Simulation summary

* alpha-quartz SiO2 (P3221), Be on Si's site, net spin 1 μB at charge -1 and 0 μB at charge -2: HISS (remark: such values missed their lab check) vertical emission energy for radiative electron capture at charge state -1 3.07 eV, E_opt (vertical), electron photoionization to the conduction band from charge -2 6.25 eV, vertical PL energy, valence band hole captured by the defect at q = -2 2.73 eV, E_abs for hole photoemission to the valence band from q = -1 (vertical) 5.90 eV
* non-crystalline In–Ga–Zn oxide with [In]:[Ga]:[Zn] = 3:1:1, O atom (bonded to 3 In and 1 Ga at 1.85 to 2.43 Å), defect-free, quenched sample 1: HSE06 on r2SCAN geometries (remark: such values missed their lab check; a learned potential made the glass) C_Q(¹⁷O) 3.06 MHz
* Ge(100)-(2×1) with OH-Ge-Ge-H dimers, all oriented the same way along the row, reaction O-H* + WF6 → O-WF5* + HF (first ligand exchange), 1.28 nm² cell: transition-state theory on r2SCAN+rVV10 (remark: this method missed its lab check on barriers) lg(r/s⁻¹) per free surface site, gas → TS, 1 Torr, 100 °C 2.4, lg(r/s⁻¹) per free surface site, gas → TS, 1 Torr, 200 °C 2.0, lg(r/s⁻¹) per free surface site, gas → TS, 1 Torr, 300 °C 1.8, lg(r/s⁻¹) per free surface site, gas → TS, 1 Torr, 400 °C 1.7, base-10 logarithm of the rate constant (s⁻¹) at 100 °C, with the adsorbed state as the initial state 3.7, base-10 logarithm of the rate constant (s⁻¹) at 200 °C, with the adsorbed state as the initial state 5.7
* perovskite-phase SrHfO3, (001) film at -3% biaxial strain, space group I4/mcm, pseudocubic axes a ≤ b, single domain at 0 K and fixed strain: r2SCAN+rVV10 with PBEsol's Born charges and ε∞ (remark: not checked against measurements) Tr(ε_static)/3 24.7, static out-of-plane permittivity 27.8, static dielectric constant along a 23.2, static dielectric tensor component ε_bb 23.2, zero-frequency relative permittivity for E ∥ c 27.8